Tl2InWO3F3 (R3) | DFT-PBEsol | electron effective mass: 1.42 m_e
Na$_{2}$Sb$_{2}$SeS$_{3}$ (Pm) | TASK (remark: doubtful) | electron effective mass: 0.33 m_e
cobalt phosphoselenide (P2$_{1}$/c) | DFT-HSE06 | electron effective mass: 0.65 m_e
BeZnTe$_{2}$ (Cm) | DFT-HSE06 (remark: doubtful) | electron effective mass: 0.33 m_e
Ga$_{2}$AlB$_{2}$P$_{5}$ (Cm) | DFT-PBEsol | electron effective mass: 0.35 m_e
Tl$_{2}$HfBr$_{2}$I$_{4}$ (C2/m) | vdW-DF2 | electron effective mass: 1.35 m_e
SnGeSTe (Pm) | DFT-r2SCAN | electron effective mass: 0.31 m_e
Cd$_{6}$S$_{2}$Se$_{3}$Te (P31m) | DFT-HSE06 | electron effective mass: 0.13 m_e